Within evGW0@r2SCAN, 4H-germanium carbide is found to have a calculated largest energy gap near the Fermi level of 2.875 eV and a calculated HOMO-LUMO gap of 2.875 eV. Within r²SCAN, the (010) surface plane of Ba2GaSnAs (P2_1/m) (6.9 Å film) is found to have an average distance from each atom to its closest neighbor of 2.798 Å, a vertical distance between the film's topmost and bottommost nuclei of 5.053 Å and a smallest interatomic separation of 2.389 Å. The (110) surface of V2CrMn (Fm-3m) (8.1 Å film) was studied in DFT-LDA, where its work function Φ equals 4.99 eV. Within DFT-LDA, sulfur on the tellurium site (S_Te) (site 1 of 2) in Cd5Se3Te2 (Cm) (1 in 6) (remark: doubtful: it includes the strain energy of another functional's geometry) is found to have an energy of substitution of -0.70 eV. The (001) surface plane of Nb2B3 (Cmcm) (6.2 Å film) was studied in vdW-DF-C09 (remark: doubtful: it includes the strain energy of another functional's geometry), where its surface energy σ equals 3.74 J m⁻². Within r²SCAN, manganese on the iron site (Mn_Fe) (site 2 of 4) in Hf3Fe8Sn (Cm) (1 in 24) (remark: doubtful: it includes the strain energy of another functional's geometry) is found to have an energy of substitution of 0.27 eV. A sheet of SnTeS4 (C2/m) (3 layers) was studied in rVV10, where its electron band mass equals 0.44 m_e. Within HISS, a 2D sheet of PtV2Se6 (C2/m) (1 layer) is found to have a largest single-site spin moment (m_max) of 1.724 Bohr magnetons. Ti2TaNb3Mo10 (Pmmm) was studied in r²SCAN, where its ΔEf equals -0.12 eV atom⁻¹. Sb4SiSe4S4 (Imm2) was studied in MS2, where its onset energy of strong light absorption (abs. coeff. 10/μm) equals 1.775 eV, its optical reflectance for 589 nm light equals 37.98 %, its 589 nm refractive index equals 4.123, its imaginary refractive index (589 nm) equals 0.590, its 193 nm refractive index equals 1.293 and its imaginary refractive index (193 nm) equals 1.798. Within r²SCAN, a neutral vacant arsenic site (Va_As) (next to 2 Ga and 2 In) in In3Ga3P4As2 (Pmm2) (24-atom cell) (remark: doubtful) is found to have a total spin magnetic moment of the cell of 0.500 Bohr magnetons and a largest single-site spin moment (m_max) of 0.054 Bohr magnetons. A (11-20) film of LaZrPd2Sb2 (about 9 Å thick (on the ordered crystal's own axes), with Gd for the outermost La) was studied in r²SCAN, where its D(E) averaged from about 0.2 eV below to about 0.2 eV above EF equals 0.348 states/eV per atom, its spin polarization near EF equals 65.13 % and its largest single-site spin moment (m_max) equals 7.244 Bohr magnetons. Within MACE-MPA-0 (machine-learned potential), tellurium on the niobium site (Te_Nb) in monoclinic gadolinium niobate (1 in 4) is found to have an energy of substitution of 6.32 eV. Within rMS-RPBEl, the (11-20) surface of Mg4Pt2GaGe (P-6m2) (10.9 Å film) (remark: doubtful) is found to have a D(E) averaged from about 0.2 eV below to about 0.2 eV above EF of 0.391 states/eV per atom. A neutral Rh-on-Ir antisite in Ti2IrRh9 (P4/mmm) (48-atom cell, from the pure elements) was studied in r2SCAN+SOC (remark: doubtful: it includes the strain energy of another functional's geometry), where its E_form equals 0.06 eV. Neutral interstitial tin (Sn_i) in Pb2CdSn3S6 (P-1) (36-atom cell, from the pure elements) was studied in r²SCAN (remark: doubtful: it includes the strain energy of another functional's geometry), where its E_form equals 3.26 eV.